Q: What does r2SCAN's harmonic phonons give for ScAl$_{3}$C$_{3}$ (Pnma)?
A: The zero-point renormalization of the band gap at fixed lattice parameters (r2SCAN phonons) is -96 meV and the ΔE$_{g}$(300 K) at fixed lattice parameters with r2SCAN phonons is -89 meV.